{"formula": "Pt₂SiGe₃", "sg": "Pn-3m, cubic", "xc": "r²SCAN", "DOS near EF (about ±0.4 eV) [states/eV per atom]": 0.339, "maximum phonon frequency at Γ (simulation cell) [cm-1]": 274.5, "mixing energy relative to PtSi₂ and PtGe₂ in the Fm-3m structure [meV/atom]": 25.58}